compound	system	functional	remark	result
a (110) superlattice of rutile TiO2 and GeO2	1 and 1 cation planes in turn, stress-free, space group Pmmm, the ideal rutile cell's axes a ≤ b	PBEsol on r2SCAN+rVV10 geometries	not checked against measurements	mean Born effective charge of Ti along a 5.51 e; mean Born effective charge of Ti along b 5.51 e; mean Born effective charge of Ti along c 7.62 e; mean Born effective charge of Ge along a 4.66 e; mean Born effective charge of Ge along b 4.66 e; mean Born effective charge of Ge along c 4.45 e
rutile-type TiO2	(100) film clamped to the lattice of SnO2, space group Pnn2, the ideal rutile cell's axes	PBEsol on r2SCAN+rVV10 geometries	not checked against measurements	mean Born effective charge of Ti along a 5.61 e; mean Born effective charge of Ti along b 6.41 e; mean Born effective charge of Ti along c 5.74 e; mean Born effective charge of O along a -2.81 e; mean Born effective charge of O along b -3.20 e; mean Born effective charge of O along c -2.87 e
rutile-phase TiO2 containing 2 Ga in place of Ti and 1 vacant O site per 16 formula units	most stable configuration found, cell and ions fully relaxed, Cm symmetry, ideal rutile axes (a ≤ b)	PBEsol on r2SCAN+rVV10 geometries	not checked against measurements	mean Born effective charge of Ti along a 5.65 e; mean Born effective charge of Ti along b 5.65 e; mean Born effective charge of Ti along c 7.23 e; mean Born effective charge of Ga along a 4.11 e; mean Born effective charge of Ga along b 4.11 e; mean Born effective charge of Ga along c 3.47 e
perovskite-phase CaTiO3 with Zr occupying 2 of the Ti sites in 8 formula units	single quasirandom supercell with P21 symmetry at zero stress, pseudocubic axes a, b, c from shortest to longest	PBEsol on r2SCAN+rVV10 geometries	not checked against measurements; functionals give different space groups	mean Born effective charge of Ti along a 6.57 e; mean Born effective charge of Ti along b 6.40 e; mean Born effective charge of Ti along c 6.32 e; mean Born effective charge of O along a -2.99 e; mean Born effective charge of O along b -2.95 e; mean Born effective charge of O along c -2.87 e
rutile-type TiO2 with 1 Hf substituted for Ti per 8 formula units	(110) thin film at an equibiaxial strain of -2%, C2/m phase, axes of the rutile prototype with a ≤ b	PBEsol on r2SCAN+rVV10 geometries	not checked against measurements; for one orientation of the dopants	mean Born effective charge of Ti along a 6.06 e; mean Born effective charge of Ti along b 6.06 e; mean Born effective charge of Ti along c 7.38 e; mean Born effective charge of Hf along a 5.92 e; mean Born effective charge of Hf along b 5.92 e; mean Born effective charge of Hf along c 6.98 e
anatase TiO2:Sr (1 Sr replacing Ti, 1 O vacancy, 8-formula-unit cell)	relaxed to zero stress, lowest-energy configuration sampled, SG P1, axes as in ideal anatase, a ≤ b	PBEsol on r2SCAN+rVV10 geometries	not checked against measurements; the anatase cell is probably only metastable; the anatase cell is partly reconstructed	mean Born effective charge of Ti along a 5.70 e; mean Born effective charge of Ti along b 4.91 e; mean Born effective charge of Ti along c 5.43 e; mean Born effective charge of Sr along a 2.45 e; mean Born effective charge of Sr along b 2.61 e; mean Born effective charge of Sr along c 2.93 e
rutile-type TiO2	(110) film strained 25% of the way to the lattice of RhO2, space group Ima2, the ideal rutile cell's axes a ≤ b	PBEsol on r2SCAN+rVV10 geometries	not checked against measurements; its symmetry isn't settled	mean Born effective charge of Ti along a 6.37 e; mean Born effective charge of Ti along b 6.37 e; mean Born effective charge of Ti along c 7.63 e; mean Born effective charge of O along a -3.19 e; mean Born effective charge of O along b -3.19 e; mean Born effective charge of O along c -3.81 e
anatase TiO2:Ga (2 Ga replacing Ti, 1 O vacancy, 12-formula-unit cell)	lowest-energy configuration in the search, zero-stress geometry, symmetry C2/m, a ≤ b along the parent anatase axes	PBEsol on r2SCAN+rVV10 geometries	not checked against measurements	mean Born effective charge of Ti along a 6.08 e; mean Born effective charge of Ti along b 5.80 e; mean Born effective charge of Ti along c 5.51 e; mean Born effective charge of Ga along a 4.02 e; mean Born effective charge of Ga along b 2.83 e; mean Born effective charge of Ga along c 3.71 e
rutile-type TiO2	(001) thin film at an equibiaxial strain of -0.5%, P42/mnm phase, axes of the rutile prototype with a ≤ b	PBEsol on r2SCAN+rVV10 geometries	not checked against measurements	mean Born effective charge of Ti along a 6.35 e; mean Born effective charge of Ti along b 6.35 e; mean Born effective charge of Ti along c 7.62 e; mean Born effective charge of O along a -3.17 e; mean Born effective charge of O along b -3.17 e; mean Born effective charge of O along c -3.81 e
anatase TiO2 with 1 Ti replaced by Sn in a supercell of 8 formula units	sp. gr. P-42m, zero applied stress, in the ideal anatase basis with b ≥ a	PBEsol on r2SCAN+rVV10 geometries	not checked against measurements	mean Born effective charge of Ti along a 6.35 e; mean Born effective charge of Ti along b 6.35 e; mean Born effective charge of Ti along c 5.52 e; mean Born effective charge of Sn along a 4.75 e; mean Born effective charge of Sn along b 4.75 e; mean Born effective charge of Sn along c 4.82 e
perovskite-phase SrTiO3 with Ba occupying 3 of the Sr sites in 4 formula units	lowest arrangement found, (001) film clamped to the lattice of LaNiO3, space group P4mm, pseudocubic axes a ≤ b	PBEsol on r2SCAN+rVV10 geometries	not checked against measurements; for one orientation of the dopants	mean Born effective charge of Ti along a 6.81 e; mean Born effective charge of Ti along b 6.81 e; mean Born effective charge of Ti along c 4.40 e; mean Born effective charge of O along a -3.17 e; mean Born effective charge of O along b -3.17 e; mean Born effective charge of O along c -2.43 e
perovskite-phase SrTiO3 with Zr occupying 2 of the Ti sites in 8 formula units	1 SQS, stress = 0, SG Cc, pseudocubic a ≤ b ≤ c	PBEsol on r2SCAN+rVV10 geometries	not checked against measurements	mean Born effective charge of Ti along a 6.63 e; mean Born effective charge of Ti along b 6.63 e; mean Born effective charge of Ti along c 6.07 e; mean Born effective charge of O along a -3.06 e; mean Born effective charge of O along b -3.06 e; mean Born effective charge of O along c -2.86 e
rutile TiO2 with 2 Ca for Ti and 2 O vacancies in 8 formula units	lowest arrangement found, stress-free, space group Ima2, the ideal rutile cell's axes a ≤ b	PBEsol on r2SCAN+rVV10 geometries	not checked against measurements; the rutile cell is probably only metastable; the rutile cell is partly reconstructed	mean Born effective charge of Ti along a 4.90 e; mean Born effective charge of Ti along b 4.90 e; mean Born effective charge of Ti along c 5.76 e; mean Born effective charge of Ca along a 2.55 e; mean Born effective charge of Ca along b 2.55 e; mean Born effective charge of Ca along c 2.45 e
Ruddlesden-Popper Sr2TiO4 with 1 Ba for Sr in 4 formula units	stress-free, space group P4mm, the ideal Ruddlesden-Popper cell's axes a ≤ b	PBEsol on r2SCAN+rVV10 geometries	not checked against measurements	mean Born effective charge of Ti along a 6.99 e; mean Born effective charge of Ti along b 6.99 e; mean Born effective charge of Ti along c 5.14 e; mean Born effective charge of O along a -2.96 e; mean Born effective charge of O along b -2.96 e; mean Born effective charge of O along c -2.65 e
rutile-phase TiO2 with 3 scandium substituted for titanium and 1 interstitial scandium for every 16 formula units	most stable of the configurations tested, unstressed P1 structure, axes as in ideal rutile with a ≤ b	PBEsol on r2SCAN+rVV10 geometries	not checked against measurements; the rutile cell can't hold a distortion that may lower it	mean Born effective charge of Ti along a 5.19 e; mean Born effective charge of Ti along b 5.16 e; mean Born effective charge of Ti along c 6.57 e; mean Born effective charge of Sc along a 4.43 e; mean Born effective charge of Sc along b 4.27 e; mean Born effective charge of Sc along c 4.84 e
8-formula-unit perovskite BaTiO3 cell containing 2 La in place of Ba and 1 vacant Ba site	stress-free monoclinic Cm phase, most stable ordering found, pseudocubic frame with a ≤ b ≤ c	PBEsol on r2SCAN+rVV10 geometries	not checked against measurements	mean Born effective charge of Ti along a 6.66 e; mean Born effective charge of Ti along b 6.66 e; mean Born effective charge of Ti along c 6.66 e; mean Born effective charge of O along a -3.16 e; mean Born effective charge of O along b -3.15 e; mean Born effective charge of O along c -3.15 e
anatase TiO2:Dy (2 Dy replacing Ti, 1 O vacancy, 16-formula-unit cell)	relaxed to zero stress, lowest-energy configuration sampled, SG P1, axes as in ideal anatase, a ≤ b	PBEsol on r2SCAN+rVV10 geometries	not checked against measurements; the anatase cell is probably only metastable	mean Born effective charge of Ti along a 6.22 e; mean Born effective charge of Ti along b 5.84 e; mean Born effective charge of Ti along c 5.35 e; mean Born effective charge of Dy along a 4.29 e; mean Born effective charge of Dy along b 3.92 e; mean Born effective charge of Dy along c 4.41 e
rutile TiO2 codoped with 2 Al_Ti and 2 Cl_O per 8 f.u.	most stable configuration found, cell and ions fully relaxed, Cm symmetry, ideal rutile axes (a ≤ b)	PBEsol on r2SCAN+rVV10 geometries	not checked against measurements	mean Born effective charge of Ti along a 4.82 e; mean Born effective charge of Ti along b 4.82 e; mean Born effective charge of Ti along c 6.46 e; mean Born effective charge of Al along a 3.72 e; mean Born effective charge of Al along b 3.72 e; mean Born effective charge of Al along c 3.55 e
anatase TiO2:Pb (1 Pb replacing Ti, 1 O vacancy, 12-formula-unit cell)	relaxed to zero stress, lowest-energy configuration sampled, SG P1, axes as in ideal anatase, a ≤ b	PBEsol on r2SCAN+rVV10 geometries	not checked against measurements; the anatase cell is partly reconstructed	mean Born effective charge of Ti along a 5.92 e; mean Born effective charge of Ti along b 6.32 e; mean Born effective charge of Ti along c 5.40 e; mean Born effective charge of Pb along a 2.66 e; mean Born effective charge of Pb along b 3.26 e; mean Born effective charge of Pb along c 3.62 e
perovskite SrTiO3/CaTiO3 (110) superlattice	P42mc phase, stress-free 1/1 cation-layer sequence, a ≤ b along the pseudocubic axes	PBEsol on r2SCAN+rVV10 geometries	not checked against measurements	mean Born effective charge of Ti along a 6.82 e; mean Born effective charge of Ti along b 6.82 e; mean Born effective charge of Ti along c 5.92 e; mean Born effective charge of O along a -3.11 e; mean Born effective charge of O along b -3.11 e; mean Born effective charge of O along c -2.83 e
rutile-type TiO2 with 1 Si substituted for Ti per 8 formula units	(001) thin film at an equibiaxial strain of -2%, C2/m phase, axes of the rutile prototype with a ≤ b	PBEsol on r2SCAN+rVV10 geometries	not checked against measurements	mean Born effective charge of Ti along a 6.15 e; mean Born effective charge of Ti along b 6.15 e; mean Born effective charge of Ti along c 7.17 e; mean Born effective charge of Si along a 4.75 e; mean Born effective charge of Si along b 4.75 e; mean Born effective charge of Si along c 5.25 e
rutile TiO2 codoped with 1 Be_Ti and 2 Sb_Ti per 8 f.u.	most stable of the configurations tested, unstressed P1 structure, axes as in ideal rutile with a ≤ b	PBEsol on r2SCAN+rVV10 geometries	not checked against measurements; the rutile cell is partly reconstructed	mean Born effective charge of Ti along a 5.17 e; mean Born effective charge of Ti along b 5.35 e; mean Born effective charge of Ti along c 6.31 e; mean Born effective charge of O along a -2.45 e; mean Born effective charge of O along b -2.52 e; mean Born effective charge of O along c -2.74 e
perovskite SrTiO3 with 2 Sc substituting for Ti and 1 O vacancy per 8 formula units	lowest-energy configuration found, zero stress, space group P1, pseudocubic axes with a ≤ b ≤ c	PBEsol on r2SCAN+rVV10 geometries	not checked against measurements	mean Born effective charge of Ti along a 6.35 e; mean Born effective charge of Ti along b 6.46 e; mean Born effective charge of Ti along c 5.49 e; mean Born effective charge of O along a -2.94 e; mean Born effective charge of O along b -2.98 e; mean Born effective charge of O along c -2.78 e
perovskite SrTiO3 with 3 Ba for Sr in 4 formula units	lowest arrangement found, (001) film at -2% biaxial strain, space group P4mm, pseudocubic axes a ≤ b	PBEsol on r2SCAN+rVV10 geometries	not checked against measurements; for one orientation of the dopants	mean Born effective charge of Ti along a 7.03 e; mean Born effective charge of Ti along b 7.03 e; mean Born effective charge of Ti along c 5.34 e; mean Born effective charge of O along a -3.25 e; mean Born effective charge of O along b -3.25 e; mean Born effective charge of O along c -2.72 e